Calculated properties

orthorhombic Ga$_{2}$GeIn$_{2}$Lu$_{3}$Ni [#38] was studied in PET-OMat-S (machine-learned potential), where its modulus of rigidity (Hill average) equals 49.70 GPa, its Hill-averaged Young's modulus equals 122.8 GPa, its ω$_{max}$(Γ) of the simulation cell equals 198.4 1/cm, its alloy formation enthalpy from the P$\bar{6}$2m parent compounds Lu$_{3}$NiGa$_{2}$Ge$_{3}$ and Lu$_{3}$NiGa$_{2}$In$_{3}$ equals 3.525 meV/atom, its Poisson's ratio (Voigt–Reuss–Hill average) equals 0.236 and its polycrystalline longitudinal sound velocity equals 3.913 km/s. Within N12, tetragonal BaCu$_{2}$InSe$_{4}$ [#121] is found to have a volume per atom of 24.8 Å³ per atom. A selenium substitutional on sulfur in WC-type HfS (1 out of 18) was studied in DFT (PBEsol), where its ΔE$_{sub}$ equals 0.93 eV. quadruple perovskite Al$_{4}$Mn$_{3}$O$_{12}$Y was studied in DSH (remark: not the ground state), where its calculated widest band gap in the vicinity of the Fermi level equals 5.450 eV, its calculated highest occupied to lowest unoccupied eigenvalue gap equals 5.450 eV and its maximum local spin moment equals 3.965 μB.